Simulation summary

* ordered BeTe0.25Se0.75 [P3m1]: HSE06 with spin-orbit coupling difference between the direct and fundamental band gaps (HSE06+SOC) 0.58 eV, Eg(HSE06) − Eg(HSE06+SOC) 0.33 eV
* Cs2Al4SiP6 [P-4m2]: HSE06 with spin-orbit coupling difference between the direct and fundamental band gaps (HSE06+SOC) 0.00 eV, Eg(HSE06) − Eg(HSE06+SOC) 0.00 eV
* ScNa2SbTe4 [P2/m]: HSE06 with spin-orbit coupling difference between the direct and fundamental band gaps (HSE06+SOC) 0.07 eV, Eg(HSE06) − Eg(HSE06+SOC) 0.09 eV
* BSb [F-43m]: HSE06 with spin-orbit coupling difference between the direct and fundamental band gaps (HSE06+SOC) 2.04 eV, Eg(HSE06) − Eg(HSE06+SOC) 0.11 eV
* GaBe2Hg2CuTe6 [C2]: HSE06 with spin-orbit coupling difference between the direct and fundamental band gaps (HSE06+SOC) 0.08 eV, Eg(HSE06) − Eg(HSE06+SOC) 0.29 eV
* MgSiSb2 [I-42d]: HSE06 with spin-orbit coupling difference between the direct and fundamental band gaps (HSE06+SOC) 0.01 eV, Eg(HSE06) − Eg(HSE06+SOC) 0.16 eV
* AgCu2TaTe4 [P-42m]: HSE06 with spin-orbit coupling difference between the direct and fundamental band gaps (HSE06+SOC) 0.65 eV, Eg(HSE06) − Eg(HSE06+SOC) 0.15 eV
* BiNaS2 [Fdd2]: HSE06 with spin-orbit coupling difference between the direct and fundamental band gaps (HSE06+SOC) 0.07 eV, Eg(HSE06) − Eg(HSE06+SOC) 0.79 eV
* BiAgBa2 [Fm-3m]: HSE06 with spin-orbit coupling difference between the direct and fundamental band gaps (HSE06+SOC) 0.47 eV, Eg(HSE06) − Eg(HSE06+SOC) 0.06 eV
* MgCu2SiTe4 [I-42m]: HSE06 with spin-orbit coupling difference between the direct and fundamental band gaps (HSE06+SOC) 0.07 eV, Eg(HSE06) − Eg(HSE06+SOC) 0.22 eV
* BiGeTe3 [C2/m]: HSE06 with spin-orbit coupling difference between the direct and fundamental band gaps (HSE06+SOC) 0.00 eV, Eg(HSE06) − Eg(HSE06+SOC) 0.70 eV
* InSrI2F [P4/nmm]: HSE06 with spin-orbit coupling difference between the direct and fundamental band gaps (HSE06+SOC) 0.34 eV, Eg(HSE06) − Eg(HSE06+SOC) 0.17 eV
* PbLi2GeS4 [I-42m]: HSE06 with spin-orbit coupling difference between the direct and fundamental band gaps (HSE06+SOC) 0.06 eV, Eg(HSE06) − Eg(HSE06+SOC) 0.91 eV
* Cs2SiI6 [Fm-3m]: HSE06 with spin-orbit coupling difference between the direct and fundamental band gaps (HSE06+SOC) 0.00 eV, Eg(HSE06) − Eg(HSE06+SOC) 0.14 eV
* chalcopyrite BeCN2: HSE06 with spin-orbit coupling difference between the direct and fundamental band gaps (HSE06+SOC) 0.00 eV, Eg(HSE06) − Eg(HSE06+SOC) 0.00 eV
* Cu2GeI4 [P-3m1]: HSE06 with spin-orbit coupling difference between the direct and fundamental band gaps (HSE06+SOC) 0.00 eV, Eg(HSE06) − Eg(HSE06+SOC) 0.34 eV